{"formula": "amorphous SiO2 with 4.1 OH per nm²", "case": "reaction [C2H3O2]* + MoCl5 → Cl* + [C2H3O2]MoCl4 at a full inhibitor layer of acetic acid (bound by AcOH + OH* → C2H3O2* + H2O; 3.4 per nm²), less one molecule per cell,, 1.45 nm² cell", "xc": "rev-vdW-DF2//r2SCAN+rVV10", "remark": "not checked against measurements; one patch of a glass that a learned potential made; the slab has a lower form", "reaction energy from the separated reactants to the adsorbed products [eV]": -0.74, "reaction energy including product desorption, relative to the separated reactants [eV]": -0.05}
{"formula": "cleavage of fluorine from surface-bound SiH₂F, with SiH₂ and F both staying adsorbed, on Mo₅Si₃(110) terminated by silicon", "xc": "RPBE//rev-vdW-DF2", "remark": "not checked against measurements", "reaction energy with each species adsorbed separately [eV]": 0.57}
{"formula": "the reaction N(CH3)2* + CH3OH* → HN(CH3)2* + CH3O* on Mo(111)", "xc": "rev-vdW-DF2", "remark": "not checked against measurements", "reaction energy with each species adsorbed separately [eV]": -0.50}
{"formula": "the reaction CH2C(CH)CH2* → CH2C(C)CH2* + H* on Ru(10-11)", "xc": "optB88-vdW//rev-vdW-DF2", "remark": "not checked against measurements", "reaction energy with each species adsorbed separately [eV]": -0.46}
{"formula": "reaction Al(dmap)Cl* → Al(dmap)* + Cl* on Al-terminated θ-CuAl2(001)", "case": "dmap: 1-dimethylamino-2-propoxide", "xc": "rev-vdW-DF2", "remark": "this method puts whole depositions too far uphill", "reaction energy with each species adsorbed separately [eV]": 0.38}
{"formula": "reaction Ir(C2H4)2(Cp)* + H* → Ir(C2H4)2* + CpH* on Ir(111)", "xc": "r2SCAN+rVV10//rev-vdW-DF2", "remark": "this method puts whole depositions too far uphill", "reaction energy with each species adsorbed separately [eV]": -2.60}
{"formula": "H-covered GaN(0001), with one In atom in the nearest like top site that isn't bonded to the site", "case": "reaction H* + H* → H2(g) (recombinative desorption) at two neighbouring top atoms (Ga-H and Ga-H), three out of four top-layer atoms carry H, 1.05 nm² simulation cell", "xc": "RPBE//r2SCAN+rVV10", "remark": "not checked against measurements; a state may be no true minimum", "ΔEr to the adsorbed product state, prior to desorption [eV]": 2.04, "desorption energy of the gaseous product [eV]": -0.07}
{"formula": "amorphous InGaZnO4 with 6.9 OH per nm²", "case": "reaction O-H* + Ru(EtCp)2 → O-Ru(EtCp)* + EtCpH (Ru(EtCp)2 = bis(ethylcyclopentadienyl)ruthenium) at a full inhibitor layer of butanethiol (bound by BuSH + OH* → C4H9S* + H2O; 5.2 per nm²), less one molecule per cell,, 1.16 nm² cell", "xc": "rev-vdW-DF2//r2SCAN+rVV10", "remark": "not checked against measurements; one patch of a glass that a learned potential made; the reference layer relaxed to a lower form; the slab has a lower form", "reaction energy including product desorption, relative to the separated reactants [eV]": 2.34}
{"formula": "W(110) (clean surface)", "case": "reaction HfCp(NMe2)3 → C11H22HfN3* + H* (by C-H scission; HfCp(NMe2)3 = (cyclopentadienyl)tris(dimethylamido)hafnium) at a full inhibitor layer of (dimethylamino)trimethylsilane (bound by SiMe3(NMe2) → SiC5H14N* + ½ H2; 2.0 per nm²), less one molecule per cell,, 1.48 nm² surface unit cell", "xc": "rev-vdW-DF2//r2SCAN+rVV10", "remark": "not checked against measurements", "reaction energy from the separated reactants to the adsorbed products [eV]": -2.26}
{"formula": "the reaction MoO2(NH2)Cl* → MoO2(NH)Cl* + H* on Mo/N-terminated β-Mo2N(001)", "xc": "r2SCAN+rVV10//rev-vdW-DF2", "remark": "this method puts whole depositions too far uphill; the program warned about an electronic state", "reaction energy with each species adsorbed separately [eV]": 0.48}
{"formula": "(0001) surface of β-Si₃N₄ covered with 6.0 F/nm² and 6.0 NH/nm²", "case": "etch step (*N)SiF3 + *Si-F → *N-*Si + SiF4(g), where the two that stay were already bonded before the step (SiF4 leaving, with a neighbour's F; once the site has reacted with 2 HF), surface unit cell of 1.50 nm²", "xc": "RPBE//r2SCAN+rVV10", "remark": "r2SCAN+rVV10 missed its lab check on desorption", "energy of reaction with the products at infinite separation [eV]": 1.84}
{"formula": "H-terminated Si(001)-(2×1) except at the reaction site", "case": "reaction SiH2CH3* + H* → SiH2* + CH4(g) (elimination from an adsorbed fragment; the group's CH3 leaves with the other site's H) at neighbouring atoms of two dimers in one row (Si-SiH2CH3 and Si-H), surface cell area 2.36 nm²", "xc": "HSE06-D3(BJ)//r2SCAN+rVV10", "remark": "not checked against measurements; the path's product lies well above the lowest", "overall reaction energy, products separated [eV]": 2.58, "ΔEr to the adsorbed product state, prior to desorption [eV]": 2.40, "desorption energy of the gaseous product [eV]": 0.18}
{"formula": "a-TiO₂ slab with 4.1 surface OH per nm²", "case": "reaction [C4H10O3P]H* + HfCl4 → [C4H10O3P]HfCl3* + HCl at a full inhibitor layer of butylphosphonic acid (bound by BuPO3H2 + OH* → PC4H10O3* + H2O; 3.4 per nm²), less one molecule per cell,, 1.46 nm² surface unit cell", "xc": "rev-vdW-DF2//r2SCAN+rVV10", "remark": "not checked against measurements; one patch of a glass that a learned potential made; the reference layer relaxed to a lower form; the separated products may be too high", "reaction energy including product desorption, relative to the separated reactants [eV]": -0.73}
{"formula": "bare InP(110) surface", "case": "reaction As (adatom) + P (top layer) → As (top layer) + P (adatom) (an adatom's exchange into the top layer), surface cell area 1.47 nm²", "xc": "rev-vdW-DF2//r2SCAN+rVV10", "remark": "not checked against measurements", "reaction energy [eV]": 0.31, "ΔE_rxn, product at the best site found [eV]": 0.05}
{"formula": "reaction AlH(CH3)2* → AlH(CH3)* + CH3* on Al/Ni-terminated NiAl(110) precovered with 8.5 CO per nm²", "case": "0.94 nm² surface supercell", "xc": "rev-vdW-DF2", "remark": "this method puts whole depositions too far uphill; the layer rearranges into a higher form than its reference, and a lower one may exist", "reaction energy with each species adsorbed separately [eV]": 0.26}
{"formula": "elementary step H₂* + Cl* → HCl* + H* on tetragonal WSi₂(112) with Si termination", "xc": "rev-vdW-DF2", "remark": "not checked against measurements", "reaction energy with each species adsorbed separately [eV]": 0.76}
{"formula": "amorphous GeSe2", "case": "reaction Se-Se + HF → Se-F + H-Se of one molecule with one Se-Se bond, at one 2.36 Å bond picked as typical, with the attacked Se bonded to 1 Se and 1 Ge, and the leaving Se to 1 Ge and 1 Se at an angle of 98° to the bond", "xc": "rev-vdW-DF2 on r2SCAN+rVV10 geometries", "remark": "the same calculation in r2SCAN+rVV10 missed its lab check on reaction energies; a learned potential made the glass; the attacked bond doesn't fully break", "reaction energy relative to the gas-phase molecule and the pristine glass (negative = exothermic) [eV]": 1.04}
{"formula": "CpH(ads) → Cp(ads) + H(ads) on Al-terminated Al₃Ti(110)", "xc": "r2SCAN+rVV10//rev-vdW-DF2", "remark": "not checked against measurements", "reaction energy with each species adsorbed separately [eV]": -0.15}
{"formula": "the reaction (EtCp)* → cyclo[C(CHCH3)CHCHCHCH]* + H* on Si-terminated CoSi2(111)", "xc": "rev-vdW-DF2", "remark": "not checked against measurements", "reaction energy with each species adsorbed separately [eV]": -0.06}
{"formula": "cleavage of bromine from surface-bound SiBrCl, with SiCl and Br both staying adsorbed, on NbSi₂(10-12) terminated by silicon", "xc": "optB88-vdW//rev-vdW-DF2", "remark": "not checked against measurements", "reaction energy with each species adsorbed separately [eV]": -0.90}
{"formula": "the reaction Al(C2H5)Cl* → AlCl* + C2H5* on Al/Rh-terminated RhAl(110)", "xc": "optB88-vdW//rev-vdW-DF2", "remark": "this method puts whole depositions too far uphill", "reaction energy with each species adsorbed separately [eV]": 0.15}
{"formula": "elementary step Ti(CH₃)(NH₂)Cl₃* → Ti(CH₃)Cl₃* + NH₂* on TiN(100) with mixed N/Ti termination", "xc": "RPBE//rev-vdW-DF2", "remark": "this method puts whole depositions too far uphill", "reaction energy with each species adsorbed separately [eV]": 0.26}
{"formula": "elementary step CCHCHC* + * → CCHCC* + H* on Rh(211)", "xc": "optB88-vdW//rev-vdW-DF2", "remark": "not checked against measurements", "reaction energy with each species adsorbed separately [eV]": 0.70}
{"formula": "(0001) surface of fluorinated α-Al₂O₃, 15.3 F atoms/nm²", "case": "ligand transfer F* + AlCl3 → Cl* + AlFCl2, which hands Cl to a top Al atom (originally bonded to 3 O and 3 F), surface unit cell of 1.37 nm²", "xc": "ωB97M-V//r2SCAN+rVV10", "remark": "not checked against measurements; a surface atom is also pulled from its site; the product has a lower form", "reaction energy at infinite separation of both reactants and products [eV]": 2.52, "product desorption energy [eV]": 1.74}